crystal, space group, case, functional, aggregate shear-wave velocity V_S [km s⁻¹], Debye temperature from elastic constants [K]
CoRhAs2, Pmn21, -, DFT (PBEsol), 2.795, 385.1
Cd4SeSTe2, Aem2, -, optPBE-vdW, 1.589, 167.3
Zn4S2SeTe, Ama2, -, Stillinger-Weber (force field), 2.729, 320.2
ScLiAlSn, Pmmm, with the lattice vectors of ScAgAlSn, r2SCAN meta-GGA, 3.435, 419.2